r2SCAN+rVV10 predicts that neptunium plutonium oxide (NpPuO6) (P-1, no. 2) has a shortest Pu–O distance of 1.79 Å and a shortest Np–O distance of 1.82 Å. r2SCAN+rVV10 gives Sr6BiSb2P (P2_1/c, no. 14) a shortest Sr–P distance of 2.97 Å, a shortest Sr–Bi distance of 3.24 Å and a shortest Sr–Sb distance of 3.30 Å. r2SCAN gives SrEuCu2Sn4 (Amm2) a shortest Cu–Sn distance of 2.53 Å, a shortest Eu–Sn distance of 3.44 Å and a shortest Sr–Sn distance of 3.45 Å. r2SCAN gives Ag2PtIn (P4/mmm) a shortest Ag–Ag bond length of 2.82 Å and a shortest Pt–In distance of 2.82 Å. r2SCAN predicts that intermetallic Sr2Ca2Mg (I4/mmm, no. 139) has a shortest Sr–Mg distance of 3.61 Å and a shortest Ca–Ca bond length of 3.90 Å. r2SCAN gives titanium molybdenum carbide (Ti3MoC4) (I4/mmm, no. 139) a shortest Ti–C distance of 2.14 Å and a shortest Mo–C distance of 2.16 Å. r2SCAN gives intermetallic Mg3Rh2Cd3 (P-62m, no. 189) a shortest Mg–Rh distance of 2.69 Å and a shortest Rh–Cd distance of 2.84 Å. r2SCAN+rVV10 predicts that C2H5Li2NO6S (Pna2_1, no. 33) has a shortest N–H distance of 1.03 Å, a shortest C–H distance of 1.09 Å, a shortest C–O distance of 1.25 Å, a shortest O–S distance of 1.47 Å and a shortest Li–O distance of 1.86 Å.